Computed values

1. amorphous HfO2 with 6.7 OH/nm², reaction [C6H6N]* + Hf(MeCp)2Me2 → Me* + [C6H6N]Hf(MeCp)2Me (Hf(MeCp)2Me2 = dimethylbis(methylcyclopentadienyl)hafnium) at a full inhibitor layer of aniline (bound by aniline + OH* → C6H6N* + H2O; 4.2 per nm²), 1.19 nm² periodic slab model: r²SCAN+rVV10 (remark: not checked against measurements; a higher saddle may lie on the way; crowded by its periodic images; from a constrained structure, not a true saddle; one patch of a glass that a learned potential made) activation barrier (from the adsorbed state) 2.29 eV
2. otherwise H-covered Si(110), reaction SiHCl3(g) → SiHCl2* + Cl* (dissociative adsorption) at two bonded surface atoms (bare Ge and bare Ge), 1.25 nm² cell: RPBE//r²SCAN+rVV10 (remark: r2SCAN+rVV10 missed its lab check on barriers) activation barrier (from the adsorbed state) 0.65 eV, transition-state energy (relative to the separated reactants) 0.88 eV, reverse barrier 1.33 eV, overall barrier (largest rise from any state to a later one) 0.88 eV
3. amorphous SiO2 with 4.1 OH/nm², reaction OH* + BuNH2 → C4H10N* + H2O (BuNH2 = butylamine), 1.45 nm² periodic slab model: rev-vdW-DF2//r²SCAN+rVV10 (remark: r2SCAN+rVV10 missed its lab check on barriers; a lower path may exist; one patch of a glass that a learned potential made; the slab has a lower form) activation barrier (from the adsorbed state) 1.64 eV, transition-state energy (relative to the separated reactants) 0.36 eV
4. Cl-covered Si(110), reaction SiH2(g) + Cl* → SiH2Cl* (insertion in a surface bond) at a surface Si atom, 1.25 nm² cell: rev-vdW-DF2//r²SCAN+rVV10 (remark: not checked against measurements; includes the strain of a crowded layer) activation barrier (from the adsorbed state) 0.39 eV, reverse barrier 2.46 eV
5. clean TiN(100), reaction MoOF4 → MoOF3* + F* at a full inhibitor layer of acetic acid (bound by AcOH → C2H3O2* + ½ H2; 5.6 per nm²), 1.78 nm² periodic slab model: r²SCAN+rVV10 (remark: not checked against measurements; from a constrained structure, not a true saddle; its electronic state is in doubt; the adsorbed precursor is ionized, so this holds only at about one per cell; the inhibitors move aside, over an unknown barrier) activation barrier (from the adsorbed state) 0.90 eV
6. amorphous TiO2 with 4.1 OH/nm², reaction HfI4 → HfI3* + I*, 1.46 nm² periodic slab model: optB88-vdW//r²SCAN+rVV10 (remark: r2SCAN+rVV10 missed its lab check on barriers; one patch of a glass that a learned potential made) activation barrier (from the adsorbed state) 0.77 eV, transition-state energy (relative to the separated reactants) -1.33 eV
7. otherwise H-covered Ge(001) with a (2×1) reconstruction, reaction C2H4(g) → C2H4* (addition to dangling bonds; one C atom bonds to each site) at the two atoms of one dimer (bare Ge and bare Ge), 2.56 nm² simulation cell: r²SCAN+rVV10 (remark: this method missed its lab check on barriers) activation barrier (from the adsorbed state) 0.27 eV, transition-state energy (relative to the separated reactants) -0.41 eV, reverse barrier 1.14 eV
8. amorphous Al2O3 with 7.2 OH/nm², reaction tBuCOOH → O2CtBu* + H* (by O-H scission; tBuCOOH = pivalic acid), 1.11 nm² periodic slab model: r²SCAN+rVV10 (remark: this method missed its lab check on barriers; includes a surface proton's move; one patch of a glass that a learned potential made; the slab has a lower form) activation barrier (from the adsorbed state) 0.34 eV
9. amorphous-phase Hf2Si2O5N2, reaction Si-O + H2O → Si-OH + H-O of one molecule with one Si-O bond, at one representative 1.7 Å bond, attacked Si coordinated to 3 O and 1 N, leaving O coordinated to 2 Si and 1 Hf at 121° and 127° to that bond: r²SCAN on r²SCAN+rVV10 geometries (remark: barely checked against measurements; a learned potential made the glass; other bonds change too; probably about 0.2 eV too low, to judge by coupled cluster on molecules; the search is unsure in glasses with a metal; includes the molecule's move from another atom, where it may react more easily) activation barrier (from the molecule's lowest state beside the bond) 2.03 eV
10. hydrogenated amorphous silicon nitride (a-SiN:H, 20 at.% H, Si44N62H26 supercell), reaction Si-N + CH3OH → Si-OCH3 + H-N of one molecule with one Si-N bond, single typical site: bond length 1.76 Å, Si under attack with 4 N neighbors, departing N with 3 Si neighbors and angles to the bond of 120° and 122°: r²SCAN+rVV10 (remark: barely checked against measurements; the glass is a bond-switching model; other bonds change too; probably about 0.2 eV too low, to judge by coupled cluster on molecules; the highest of 2 saddles; the attacked bond doesn't fully break; a higher saddle may lie on the way) activation barrier (from the molecule's lowest state beside the bond) 2.65 eV
11. bare W(110) slab, reaction CoCp2 → C10H9Co* + H* (by C-H scission; CoCp2 = bis(cyclopentadienyl)cobalt), 1.13 nm² periodic slab model: optB88-vdW//r²SCAN+rVV10 (remark: r2SCAN+rVV10 missed its lab check on barriers; the adsorbed molecule has a nearly broken bond) activation barrier (from the adsorbed state) 0.59 eV
12. otherwise clean GaN(11-20), reaction H2(g) + C2H5* → H* + C2H6(g) (exchange with a surface group; the molecule's H atom bonds to the surface group's C atom, and the rest of the molecule stays on the surface) at a surface Ga atom, a neighbouring N bears H, 1.14 nm² cell: r²SCAN+rVV10 (remark: not checked against measurements) activation barrier (from the adsorbed state) 1.56 eV, transition-state energy (relative to the separated reactants) 1.42 eV, reverse barrier (from the adsorbed products) 1.87 eV, overall barrier (largest rise from any state to a later one, desorption included) 1.56 eV
13. surface-fluorinated wurtzite ZnO(10-10), θ(F) = 11.9 nm⁻², ligand transfer F* + SiCl4 → Cl* + SiFCl3, which hands Cl to a top Zn atom (originally bonded to 4 F and 1 O; already with 1 Cl in place of as many F), in-plane supercell area: 1.34 nm2: rev-vdW-DF2//r²SCAN+rVV10 (remark: r2SCAN+rVV10 missed its lab check on barriers; the surface is metastable, as it has a lower form) activation barrier (from the adsorbed state) 0.58 eV, transition-state energy (relative to the separated reactants) 0.21 eV, reverse barrier (from the adsorbed products) 1.46 eV, overall barrier (largest rise from any state to a later one, desorption included) 0.58 eV
14. borophosphosilicate glass with three B and two P to 14 Si (modelled as Si28B6P4O75), reaction P-O + H2O → P-OH + H-O of one molecule with one P-O bond, at the bond with the lowest transition state found: r²SCAN+rVV10 (remark: barely checked against measurements; the glass is a bond-switching model; probably about 0.2 eV too low, to judge by coupled cluster on molecules; a higher saddle may lie on the way; the H passes by way of another atom; includes the molecule's move from another atom, where it may react more easily) activation barrier (from the molecule's lowest state beside the bond) 1.26 eV
15. Cu2O(100) with 5.6 bridging OH per nm² (a model of copper's native oxide), reaction O-H* + MoF6 → O-MoF5* + HF, 1.43 nm² cell: r²SCAN+rVV10 (remark: this method missed its lab check on barriers; a spin crossing wasn't calculated; a structure isn't fully relaxed; an electron probably moves on adsorption; the adsorbed molecule is an ion) activation barrier (from the adsorbed state) 0.80 eV
16. β-Si3N4(0001) surface with 6.0 NH2 and 6.0 NH groups per nm², etch step (*N)2Si(OH)2 + H2O(g) → (*N)Si(OH)3 + *NH (H2O breaking the Si-N back bond; once the site has reacted with 1 H2O; the site also has a dative bond to *NH2), in-plane supercell area: 1.50 nm2: rev-vdW-DF2//r²SCAN+rVV10 (remark: r2SCAN+rVV10 missed its lab check on barriers; a higher saddle may lie on the way; a lower path may exist) activation barrier (from the adsorbed state) 1.18 eV, transition-state energy (relative to the separated reactants) 0.62 eV